First-principles data

Sc₅GaN₆ [Cm, No. 8] / r2SCAN / V/N 13.9 Å³/atom
hexagonal CoNiP [P-62m, No. 189] / PBEsol / lowest q = 0 optical phonon frequency ν_opt (minus sign if imaginary) -29.37 cm^-1
YScIn₂N₄ [P4mm, No. 99], -2% biaxial strain in the (001) plane / HISS / theoretical Eg (direct) 2.244 eV / E(ε) − E(0) 11.04 meV/atom / average in-plane normal stress (+ tensile, − compressive) -7.232 GPa
Na2MnI5Br [I4mm] / r2SCAN (remark: without LO-TO splitting) / highest optical phonon frequency at Γ 250 cm^-1
RbSc₂Br₇ [Cmmm, No. 65] / r2SCAN / V/N 31.8 Å³/atom
Nb₂CrZn [P4/mmm, No. 123] / PBEsol / theoretical band gap 0.00 eV
LiC₂S₂ [C2/m, No. 12] / AFQMC / E_coh per atom 4.660 eV per atom
CoWP₂ [P6₃/mmc, No. 194] / r2SCAN+rVV10 / V/N 13.0 Å³/atom
SrNb₂O₆ [Pbam, No. 55] / MACE-MPA-0 (machine-learned potential) / θD^el 429.4 K
NbAl₂Mn₃ [P4/mmm, No. 123] / r2SCAN / total magnetic moment per atom 1.36 Bohr magnetons per atom
A-type Y₂O₃ [P-3m1, No. 164], +1.8% shear strain between [0001] and [11-20] / sX-LDA / theoretical band gap 5.51 eV [experimental value: unstrained Y2O3 (Ia-3): band gap = 5.5 eV]
SnCN2 [P63/mmc] / LDA / V/N 15.5 Å³/atom